According to HSE06 on r2SCAN geometries, an O atom (bonded to 1 In and 2 Ga; 3.01 Å from the defect) at an O vacancy holding one H (charge +1; as H on metal; the missing O was bonded to 1 In, 1 Ga and 2 Zn; nearest metals Ga at 1.9 Å, Zn at 2.4 Å, Zn at 2.5 Å, In at 2.8 Å and Ga at 3.3 Å) in a-InGaZnO4 model prepared by cooling at 270 K/ps (remark: such values missed their lab check; a learned potential made the glass) has a nuclear quadrupole coupling constant C_Q of ¹⁷O of 5.34 MHz.
At the r2SCAN level, an O atom (bonded to 1 In, 1 Ga and 1 Zn; to 3 In without the defect; 3.93 Å from the defect) at interstitial H (charge -1; as a hydroxyl; nearest metals Zn at 2.2 Å, In at 2.5 Å, In at 2.7 Å, Ga at 3.3 Å and Ga at 3.3 Å) in amorphous In-Ga-Zn oxide (In:Ga:Zn = 3:1:2) (remark: such values missed their lab check; a learned potential made the glass; the structure isn't a minimum in HSE06; it may ionize in a larger cell; metals trap two of the electrons, and in HSE06 such forms are almost never as stable as charge +1; includes a lasting rearrangement of the glass) shows a nuclear quadrupole coupling constant C_Q of ¹⁷O of 5.08 MHz and a η_Q of 0.12.
At the HSE06 on r2SCAN geometries level, an O atom (bonded to 1 Ga and 3 Zn; 2.85 Å from the defect) at an O vacancy holding two H (charge +2; as one H on metal and a hydroxyl; the missing O was bonded to 2 Ga and 1 Zn; nearest metals Ga at 1.4 Å, Zn at 1.9 Å, Ga at 2.3 Å, Zn at 3.6 Å and Zn at 3.6 Å) in amorphous Ga-Zn mixed oxide with a molar Ga-to-Zn ratio of 1:5 (remark: such values missed their lab check; a learned potential made the glass; includes a lasting rearrangement of the glass) shows a nuclear quadrupole coupling constant C_Q of ¹⁷O of 3.99 MHz.
At the r2SCAN level, an O atom (bonded to 3 Ga; 3.48 Å from the defect) at an O vacancy holding one H (charge +1; as H on metal; the missing O was bonded to 3 Ga; nearest metals Ga at 1.8 Å, Ga at 2.2 Å, Ga at 2.3 Å, Ga at 2.8 Å and Ga at 3.4 Å) in amorphous In-Ga mixed oxide with a molar In-to-Ga ratio of 1:5 (remark: such values missed their lab check; a learned potential made the glass) shows a nuclear quadrupole coupling constant C_Q of ¹⁷O of 5.08 MHz and a η_Q of 0.80.